Calculated properties

DFT-r2SCAN predicts that an H atom (neighbours Ga at 1.70 Å (which has 3 O), Ga at 1.73 Å (3 O); nearest O at 2.66 and 2.69 Å) at an O vacancy holding one H (charge 0; as H on metal; the missing O was bonded to 2 Ga and 1 Zn; nearest metals Ga at 1.8 Å, Ga at 2.0 Å, Zn at 2.4 Å, Ga at 3.6 Å and Ga at 3.7 Å) in amorphous Ga-Zn-O with Ga:Zn = 1:1 (remark: not checked against measurements; a learned potential made the glass; this form is never the stable one in HSE06) has an isotropic ¹H hyperfine coupling of 75 MHz, a principal ¹H hyperfine value (smallest in size) of 67.6 MHz, a principal ¹H hyperfine value (middle in size) of 68.6 MHz and a principal ¹H hyperfine value (largest in size) of 88.8 MHz.
HSE06 on r²SCAN+rVV10 geometries gives an isolated slab with 3 metal-atom layers built from bulk ferroelectric Pca21 ZrO$_2$ in the (111) orientation (polar axis c, bare) (remark: not checked against measurements) an energy of the crystal that it was cut from relative to the bulk monoclinic (P21/c) phase of 62.7 meV per cation and a vacuum level at the polarization's positive face minus that at its negative face of -0.85 eV.